{"compound": "Ca2Co3P", "space_group": "R-3m", "method": "r2SCAN", "DOS within ~0.2 eV of E_F [states/eV per atom]": 0.618, "spin polarization near the Fermi level [%]": -38.98, "maximum spin magnetic moment on a single atom [Bohr magnetons]": 1.226}
{"compound": "Ag₅Al₄", "space_group": "Immm, No. 71", "method": "HSE06", "DOS within ~0.2 eV of E_F [states/eV per atom]": 0.275}
{"compound": "Ga₂P₂Se₃Te₃", "space_group": "P2/m, No. 10", "method": "LDA", "DOS within ~0.2 eV of E_F [states/eV per atom]": 0.311}
{"compound": "BaGePRu₂", "space_group": "I4mm, No. 107", "method": "r2SCAN-L", "DOS within ~0.2 eV of E_F [states/eV per atom]": 0.466}
{"compound": "BaCaNi₂Si₂", "space_group": "P4mm, No. 99", "method": "r2SCAN", "DOS within ~0.2 eV of E_F [states/eV per atom]": 0.626}
{"compound": "Fe₄NiPt₅", "space_group": "P4/mmm, No. 123", "system": "at a pressure of 1.5 GPa", "method": "optPBE-vdW", "DOS within ~0.2 eV of E_F [states/eV per atom]": 0.908, "spin polarization near the Fermi level [%]": -37.52, "maximum spin magnetic moment on a single atom [Bohr magnetons]": 2.884}
{"compound": "B₃La₂V₂", "space_group": "C2/m, No. 12", "system": "same cell size and shape as La₂V₂C₃", "method": "PBEsol", "DOS within ~0.2 eV of E_F [states/eV per atom]": 0.744}
{"compound": "CoTa₃", "space_group": "Cmmm, No. 65", "system": "at a pressure of 8 GPa", "method": "optB88-vdW", "DOS within ~0.2 eV of E_F [states/eV per atom]": 1.098, "mean carrier speed at the Fermi energy [10⁵ m/s]": 3.072}
{"compound": "AlCoPt", "space_group": "P6₃/mmc, No. 194", "method": "PBEsol", "DOS within ~0.2 eV of E_F [states/eV per atom]": 0.823, "spin polarization near the Fermi level [%]": -31.85, "Voigt–Reuss–Hill shear modulus [GPa]": 80.88, "modulus of elasticity (Hill average) [GPa]": 214.5, "maximum spin magnetic moment on a single atom [Bohr magnetons]": 0.797, "ΔE relative to C2/m [meV atom⁻¹]": 86.50}
{"compound": "fcc iridium", "space_group": "Fm3̄m, No. 225", "method": "MS2", "DOS within ~0.2 eV of E_F [states/eV per atom]": 0.873, "mean carrier speed at the Fermi energy [10⁵ m/s]": 8.113}
{"compound": "CuSb₂Sn₆", "space_group": "P6̄2m, No. 189", "system": "same cell size and shape as CuIn₆Sb₂", "method": "LDA", "remark": "doubtful", "DOS within ~0.2 eV of E_F [states/eV per atom]": 0.429}
{"compound": "AsSeU", "space_group": "P4/nmm, No. 129", "method": "r2SCAN", "DOS within ~0.2 eV of E_F [states/eV per atom]": 0.695, "spin polarization near the Fermi level [%]": 80.93, "Voigt–Reuss–Hill shear modulus [GPa]": 49.50, "modulus of elasticity (Hill average) [GPa]": 123.5, "c11 [GPa]": 146.6, "c12 [GPa]": 65.52}
{"compound": "hexagonal close-packed niobium", "method": "PBEsol", "DOS within ~0.2 eV of E_F [states/eV per atom]": 1.357, "mean carrier speed at the Fermi energy [10⁵ m/s]": 4.913, "ΔE vs. BCC [meV atom⁻¹]": 313.6}
{"compound": "AgIn₃Ir₂Y₃", "space_group": "P6̄2m, No. 189", "system": "at a pressure of 8 GPa", "method": "LDA", "DOS within ~0.2 eV of E_F [states/eV per atom]": 0.633}
{"compound": "CdCu₂SeSnTe₃", "space_group": "Cm, No. 8", "system": "uniaxial [100] strain of -3%", "method": "LDA", "DOS within ~0.2 eV of E_F [states/eV per atom]": 0.068}
{"compound": "AlCo₇", "space_group": "Fm3̄m, No. 225", "method": "LDA", "DOS within ~0.2 eV of E_F [states/eV per atom]": 1.463, "spin polarization near the Fermi level [%]": -58.68, "maximum spin magnetic moment on a single atom [Bohr magnetons]": 1.372}